DFT results

formula	case	method	remark	result
m-ZrO2	vacancy–hydrogen defect pair (Vac(O)–H(i)), ground-state structure at each charge state q	r2SCAN meta-GGA	not checked against measurements	lowest of the three principal elastic dipole components, charge -1, Fermi level pinned to the VBM (positive = lattice dilation) -4.1 eV; middle eigenvalue of the elastic dipole tensor, charge state -1, EF at the valence band maximum (positive for lattice expansion) -0.5 eV; highest principal component of the elastic dipole tensor, P_max (charge state -1, Fermi level at the valence band maximum, positive for expansion of the host) 7.3 eV
amorphous HfO2 with 6.7 OH per nm²	bis(cyclopentadienyl)dimethylhafnium adsorbed on a full inhibitor layer of butanethiol (bound by BuSH + OH* → C4H9S* + H2O; 3.3 per nm²), less one molecule per cell,, 1.19 nm² cell	HSE06-D3(BJ)//r2SCAN+rVV10	not checked against measurements; one patch of a glass that a learned potential made	molecular ΔE_ads (negative for binding) -0.91 eV